First-principles data

| Formula | Symmetry | Case | Theory | Remark | Result |
|---|---|---|---|---|---|
| tantalum metal | Im-3m | boron diffusing interstitially, under 1 bar each of B2H6 and H2, as if the solution stayed dilute and no compound formed | RPBE + harmonic transition-state theory on rescaled r2SCAN geometries and vibrations | the same calculation in r2SCAN missed its lab check on diffusivities; beyond the dilute limit, so only a formal value | log₁₀[Φ/(atoms m⁻¹ s⁻¹)] at 100 °C 15.1; log₁₀[Φ/(atoms m⁻¹ s⁻¹)] at 400 °C 20.7; log₁₀[Φ/(atoms m⁻¹ s⁻¹)] at 800 °C 23.4 |
| gas-phase reaction BCl2(O2CH) → BCl2 + O2CH | - | - | CCSD(T)//PBE0-D3(BJ) | not checked against measurements; a large T1 diagnostic; the program warned about an electronic state | ΔH_diss(298 K) of the bond 545.3 kJ/mol |
| H migration at Mo(100) (toward the bulk) | - | the most weakly bound atom of an adsorbed layer of 10.1 H atoms/nm² (8 per cell), with the others left on the surface, from its most stable site up to 2.15 Å deep to that 2.15 to 4.3 Å deep, no tunneling | BEEF-vdW + harmonic transition-state theory on rescaled rev-vdW-DF2 geometries and vibrations | not checked against measurements | common logarithm of the first-order rate constant (s⁻¹) at 200 °C 9.2; common logarithm of the first-order rate constant (s⁻¹) at 300 °C 9.9; common logarithm of the first-order rate constant (s⁻¹) at 400 °C 10.4 |
| inward diffusion of Si at the Cu(100) surface | - | 1.7 Si atoms/nm², from its most stable site on the surface to that 2.15 to 4.3 Å deep | rev-vdW-DF2 | not checked against measurements; a whole plane shifted sideways, so it may depend on the slab's size; the saddle leads to a state with a displaced host atom | overall activation barrier Ea (not ZPE-corrected) 2.52 eV; zero-point energy (ZPE) contribution to the activation barrier 0 eV; attempt frequency at 300 °C 3.2e+12 s⁻¹ |
| gaseous Te(OMe)2 | - | name: dimethoxotellurium | binary-encounter-Bethe (BEB) theory on G0W0 levels//ωB97X-D3(BJ) | not checked against measurements | incident electron energy at maximum ionization cross section 73 eV |
| Ti diffusion along the coincidence interface of Cu(111) with two sheets of graphene | - | matched at 12:13 surface cells, rotated by 16.1°, graphene strained by -1.5% and -1.5% | rev-vdW-DF2 | the same calculation in r2SCAN missed its lab check; an idealized interface | energy of substitutional Ti relative to the lowest-energy Ti configuration there 0.00 eV; substitutional titanium–copper vacancy pair energy relative to the most stable titanium state there 0.69 eV; relative energy of the Ti interstitial or interstitialcy, referenced to the most stable Ti state there 0.70 eV |
| bare GaSb(110) | - | etch step (*Sb)2(*SbCl)GaCl → the surface without it + GaCl(g) (GaCl leaving; once the site has reacted with 1 Cl2), 1.58 nm² cell | RPBE//r2SCAN+rVV10 | not checked against measurements | energy of reaction with the products at infinite separation 0.89 eV; desorption energy (E_des) of the gas-phase product 0.43 eV |
| clean (10-10)-oriented AlN surface | - | reaction Si2H6(g) → SiH3* + SiH3* (dissociative adsorption; SiH3 goes to the N atom and SiH3 to the Al atom) at two bonded surface atoms (bare Al and bare N), 1.23 nm² cell | r2SCAN+rVV10 | other bonds change too | zero-point correction to the activation barrier (from the start of the path) -0.03 eV; zero-point vibrational energy (ZPVE) correction to the transition state energy with respect to the isolated reactants 0.02 eV; ΔZPE of reaction from the separated reactants to the product 0.07 eV |
| zircon (ZrSiO₄) | - | tantalum dopant on a silicon site (Ta_Si) | G₀W₀@r2SCAN + r2SCAN relaxation energies | spin-orbit coupling matters here, and is left out; less sure for a partly filled d or f shell; the host's gap may be too narrow; not converged with the cell's size; not checked against measurements | donor level (+1/0) above Ev 5.72 eV |
| gaseous NiMe2(cod) | - | name: (1,5-cyclooctadiene)dimethylnickel | binary-encounter-Bethe (BEB) theory on G0W0 levels//ωB97X-D3(BJ) | not checked against measurements | electron-impact total ionization cross section (TICS) at 50 eV 30.5 Å²; electron-impact total ionization cross section (TICS) at 70 eV 32.6 Å²; electron-impact total ionization cross section (TICS) at 100 eV 32.1 Å²; electron-impact total ionization cross section (TICS) at 200 eV 26.3 Å²; electron-impact total ionization cross section (TICS) at 500 eV 16.1 Å²; electron-impact total ionization cross section (TICS) at 1000 eV 9.94 Å² |
| germanium-I | - | substitutional nitrogen atom adjacent to a substitutional silicon atom (N_Ge–Si_Ge), at the measured lattice, charge 0, spin 1/2, about Cs symmetry, nucleus: Si with 1 N at 1.80 Å and 3 Ge at 2.42 to 2.50 Å, part of the defect, 3.8 Å from the atom with the most spin | DFT-HSE06 | - | spin-up minus spin-down electron count in the atom's Voronoi cell 0.011 electrons; spin-up minus spin-down p occupation in the atom's PAW sphere 0.002 electrons; d-orbital spin population in the atom's PAW sphere 0.001 electrons |
| α-quartz SiO2(0001) with 9.7 geminal silanols per nm² | - | etch step (*O)SiF3 + HF(g) + MeOH(g) → *OH + CH3OH(g) + SiF4(g) (HF breaking the last Si-O back bond, with MeOH as the proton's relay; once the site has reacted with 1 HF), 1.44 nm² cell | transition-state theory on RPBE//r2SCAN+rVV10 | r2SCAN+rVV10 missed its lab check on barriers | log base 10 of the per-second reaction rate constant of the adsorbed species at 25 °C -24.7; log base 10 of the per-second reaction rate constant of the adsorbed species at 250 °C -9.9; log base 10 of the per-second reaction rate constant of the adsorbed species at 600 °C -2.1 |
| Al(N(CH3)2)2(MeCp) adsorbed on Al-terminated D023-ZrAl3(110) | - | - | rev-vdW-DF2 | this method missed its lab check | Ead (negative = bound) -3.10 eV; formation energy relative to Al(s), CH₄(g), NH₃(g) and H₂(g) 6.62 eV |
| a-Al₂O₃/a-SiO₂ stack | - | Si atom (bonded to 3 O at 1.60 to 1.62 Å and 1 Si at 2.37 Å; 1.3 Å from the defect's centre; 4.1 Å into the amorphous SiO2 from the interface) at an O vacancy (charge 0; 3.1 Å into the amorphous SiO2 from the interface) in a stack | PBEsol ΔSCF on HSE06 geometries | atoms' shifts narrowly missed their lab check; one small model of the interface; the frozen core made Si's shifts 12% too large in test molecules | ΔBE(Si 2p) vs. the interior mean of defect-free amorphous SiO₂ -0.63 eV; initial-state contribution to the Si 2p core-level shift relative to the mean line position inside defect-free amorphous SiO₂ -0.13 eV; Si 2p final-state shift, referenced to the mean peak position in the interior of the pristine amorphous SiO₂ -0.50 eV |
| beta-Ga2O3 | C2/m | Be on Ga's site next to Ti on Ga's site, charge +1, spin 1/2, on the Ga site with 4 O at a mean 1.84 Å and the Ga site with 6 O at a mean 2.00 Å, about Cs symmetry, nucleus: Ti with 6 O at 1.87 to 2.10 Å, part of the defect, 3.51 Å from the atom with the most spin | r2SCAN on HSE06 geometries | - | spin-up minus spin-down electron count in the atom's Voronoi cell -0.002 electrons |
| hydroxylated h-La₂O₃(0001) with 10.0 OH nm⁻² | - | C atom (in C6H6N; bonded to H and 2 C; one of 5 alike) of the adsorbed product of the step OH* + aniline → NHPh* + H2O, coverage 0.83 per nm² | HSE06 ΔSCF on r2SCAN+rVV10 geometries | its lab check passed, but had no case like this; one of several forms of this termination; the surface is metastable, as it has a lower form; the product may have lower forms; a little less sure, as it converged slowly | C 1s binding energy (referenced to the vacuum level of the adsorbate-free surface, calibrated to one measured line) 287.99 eV |
| niobium trialuminide | I4/mmm | silicon dopant on a niobium site (Si_Nb) | DFT-r2SCAN | - | Si Bader charge -2.42 e; Si site moment, m(Si) 0 Bohr magnetons; relaxation volume ΔV_rel 4.8 Å³; d_min(Si-Al) 2.57 angstrom |
| wurtzite gallium(III) nitride | - | iron dopant on a gallium site adjacent to a tin dopant on a gallium site (Fe_Ga–Sn_Ga), charge 0, spin 2, about Cs symmetry, nucleus: Ga with 4 N at 1.91 to 1.98 Å, 3.27 Å from the atom with the most spin, mean of 2 alike | DD-PBE0 on HSE06 geometries | - | nuclear quadrupole coupling constant (NQCC) of gallium-69 18.0 MHz; spin-up minus spin-down electron count in the atom's Voronoi cell 0.006 electrons |
| B1 magnesia | - | boron dopant on a magnesium site (B_Mg), charge -1, C4v symmetry, local vibrational mode: the only one, mainly a stretch of O-B | DFT-r2SCAN | - | fractional contribution of the defect's boron atom to the kinetic energy of the mode 0.51; mode kinetic energy fraction on O at 1.35 Å from the defect's B 0.46; vibration angle of the defect's B atom from a ⟨100⟩ direction 0 deg |
| a-InZnO (In:Zn = 1:1) | - | Zn atom (bonded to 4 O; 3.28 Å from the defect) at an O vacancy holding two H (charge +2; as one H on metal and a hydroxyl; the missing O was bonded to 3 In; nearest metals In at 1.9 Å, In at 2.3 Å, In at 2.7 Å, Zn at 3.3 Å and Zn at 3.4 Å) | DFT-r2SCAN | such values missed their lab check; a learned potential made the glass; includes a lasting rearrangement of the glass | ⁶⁷Zn quadrupolar coupling constant C_Q 31.8 MHz; EFG asymmetry parameter η 0.75 |
| Ga–Sb bond cleavage in Ga(OH)₂(H₂O)-SbH₂ (a cluster model of GaSb) by HF in aqueous solution | - | 3 further explicit waters, etchant at 1 mol/L, a path on which the metal first binds the new group | ωB97M-V/SMD//B3LYP-D4 | this method missed its lab check; includes the metal's uptake of water; the metal may hold too few waters | Gibbs energy of the second intermediate relative to the separated reactants (with the bond broken and a new group other than water on the metal, 25 °C) 52.7 kJ/mol; Gibbs free energy of TS3 (H transfer) relative to the separated reactants at 25 °C 70.5 kJ/mol |
| diamond cubic silicon | - | substitutional germanium atom adjacent to a substitutional selenium atom (Ge_Si–Se_Si), net spin 1 μB at charge +1 and 0 μB at charge 0 | DFT-r2SCAN | such barriers missed their lab check, and real ones can be far lower | Marcus barrier height for electron trapping at the defect with charge +1 0.45 eV |
| aqueous etching reaction in which HF acts with HCl to split the Si–N bond of Si(NH₂)₂(OH)-N(SiH₃)₂ (a model cluster for Si3N4) | - | 3 further explicit waters, etchant at 1 mol/L, its parts already together, associative path | ωB97M-V/SMD//B3LYP-D4 | this method missed its lab check; probably overstates the barrier, as another protonated group would leave first; ωB97M-V's Si-N barriers are far below those from measured etch rates | in vacuo electronic energy contribution to the free energy of activation at 25 °C 96.3 kJ/mol; continuum solvation contribution to the Gibbs energy of activation at 25 °C -38.7 kJ/mol; vibrational zero-point term in the activation Gibbs energy at T = 25 °C -5.3 kJ/mol; thermal correction to ΔH‡ at 25 °C (ZPE not included) -5.0 kJ/mol; contribution of the entropy of activation to ΔG‡ at 25 °C (−TΔS‡) 11.9 kJ/mol |
| hafnia | - | recoiling O atom, monoclinic baddeleyite structure, axes a < b < c, β = 99°, bonded to 3 Hf, 192-atom cell at 0 K, kicked about 3° off [001], 69° from pointing at a bonded neighbour, on a line that passes 1.0 Å from the O atom 2.6 Å ahead | r2SCAN molecular dynamics | this method missed its lab check in oxides; may be off, as a trajectory didn't conserve energy well | threshold displacement energy for any permanent damage 23.7 eV; minimum recoil energy to create a vacancy–interstitial pair of either the recoiling atom or another atom 23.7 eV |
| HCHO* → HCO* + H* on Ru(0001) precovered with 9.8 CO/nm² | - | 1.02 nm² cell | harmonic transition-state theory on rev-vdW-DF2 | this method missed its lab check on clean surfaces' barriers; any barrier to entering the layer is left out | decadic logarithm of the reactive sticking coefficient at 300 °C in the absence of blocking by the layer 0.0 |
| Al-site Ga near the a-Al₂O₃/a-In₃GaZn₂O₈ interface | - | 1.7 Å into the amorphous Al2O3 from interface 1, at a site bonded to 4 O | TASK | one site in one model; shallow levels aren't counted | thermodynamically stable charge state for all Fermi levels in the gap of amorphous In₃GaZn₂O₈ 0.00 e |
| bare Rh(111) substrate | - | ordered monolayer of the phosphonic acid C11H25O3P (R-PO(OH)2 → RPO3H* + ½ H2, R = undecyl), 4.02 molecules per nm², 1 per cell | rev-vdW-DF2 | this kind of calculation missed its lab check; such changes were mostly too negative | work function difference (coated minus uncoated) -1.32 eV |
| amorphous phase of In-Ga-Zn-O with 1:1:2 cation stoichiometry | - | Zn atom (neighbours O at 1.99, 2.00 and 2.01 Å; H at 1.60 Å; nearest metal Zn at 2.66 Å; 1.6 Å from the defect) at interstitial H (charge -1; as H on metal; nearest metals Zn at 1.6 Å, Zn at 1.9 Å, Ga at 2.5 Å, Zn at 2.6 Å and Ga at 3.0 Å) | HSE06 on r2SCAN geometries | such values missed their lab check; a learned potential made the glass; usually not the lowest form at this charge | ⁶⁷Zn quadrupolar coupling constant C_Q -17.0 MHz; EFG asymmetry parameter η 0.68 |
| PtSe₂-supported SnSSe layer (S-Sn-Se upward) in AbC AcB registry | - | sites lettered from the bottom, anions in capitals, strained to a common lattice | r2SCAN+rVV10 | not checked against measurements | interlayer distance between facing atomic planes 3.061 angstrom; electrostatic potential step Δφ across the slab (vacuum above minus below) 428.6 mV; interlayer shear mode of rigid layers 14.7 cm-1; wavenumber of the rigid-layer breathing mode 25.0 cm-1; electron transfer between the layers (positive when the upper layer gains electrons) -2.99 ×10¹² cm⁻² |
| amorphous phase of In-Ga-Zn-O with 2:1:1 cation stoichiometry | - | O atom (neighbours Ga at 1.89 Å (which has 5 O), Zn at 2.07 Å (5 O), Zn at 2.09 Å (4 O), In at 2.14 Å (5 O)), defect-free, quenched sample 6, 1 eV broadening, energy scale calibrated to ZnO's measured peak | LAK with a full core hole on r2SCAN geometries | not checked against measurements; a learned potential made the glass | O K-edge absorption cross section at the 1st of 2 peaks 1.17 Mb; oxygen K-edge photoabsorption cross section at peak 2 of 2 0.91 Mb |
| polar orthorhombic HfO₂ (space group Pca2_1) with 3.12% of the cations replaced by Sr and 3.12% by Mo | - | stress-free, one quasi-random Hf30SrMoO64 cell, uniform polarization reversal through the tetragonal structure | DFT (LDA) | not checked against measurements | activation barrier for ferroelectric switching 54.9 meV per formula unit; energy of the switched state relative to the initial state, with the dopant sites unchanged -6.5 meV per formula unit; Ps = ΔP/2 along the c axis 56.2 μC/cm2 |
| clean β-Si₃N₄ (0001) surface after reconstruction | - | one impact of a neutral 25 eV Cl atom, incident along the normal, on a line that passes 1.78 Å from N 0.8 Å below the top and 0.46 Å from Si 1.9 Å below the top, slab at 0 K | DFT-r2SCAN | not checked against measurements; one trajectory, not a mean | post-impact energy change, relaxed slab holding the Cl plus departed species at rest, referenced to the pristine slab plus free projectile -1.70 eV |